## Ta4AgSe2 in I4/mmm, #139
a learned potential, on slabs that it relaxed and DFT didn't results
area-weighted surface energy of the Wulff shape (MLIP-relaxed slabs, no DFT relaxation): 0.99 J/m²
area fraction of the dominant facet family in the Wulff shape (MLIP-relaxed slabs, no DFT relaxation): 43 %
flatness of the Wulff construction from slabs optimized with a machine-learned interatomic potential and not with DFT: 2.46
Wulff shape elongation (MLIP-relaxed slabs, no DFT relaxation): 1
sphericity of the equilibrium crystal shape from slabs relaxed with a machine-learning potential rather than DFT: 0.81